First-principles data

Formula, System, Method, Combined contribution of all carbon atoms to the net spin magnetisation [electrons], Combined contribution of all magnesium atoms to the net spin magnetisation [electrons], Combined contribution of all sulfur atoms to the net spin magnetisation [electrons], Combined contribution of all silicon atoms to the net spin magnetisation [electrons]
4H-SiC, "sulfur-magnesium pair (SC–MgSi), 4H polytype, charge +1, spin 1/2, on the quasi-cubic site of C and the quasi-cubic site of Si, about C1 symmetry", PBEsol on HSE06 geometries, 0.89, 0.04, 0.01, 0.07